{"formula": "a-SiO2 (F coverage: 4.1 nm⁻²)", "case": "RuO4 adsorbed, 1.45 nm² supercell", "xc": "transition-state theory on r2SCAN+rVV10", "remark": "not checked against measurements; one patch of a glass that a learned potential made; the slab has a lower form", "Arrhenius activation energy of molecular desorption at 250 °C [eV]": 0.40, "log₁₀ of the Arrhenius prefactor for desorption of the intact molecule, in s⁻¹, at 250 °C": 15.2, "base-10 logarithm of the rate constant for desorption of the intact molecule in s⁻¹ at 150 °C": 10.4, "base-10 logarithm of the rate constant for desorption of the intact molecule in s⁻¹ at 250 °C": 11.3, "base-10 logarithm of the rate constant for desorption of the intact molecule in s⁻¹ at 350 °C": 11.9, "base-10 logarithm of the rate constant for desorption of the intact molecule in s⁻¹ at 450 °C": 12.3}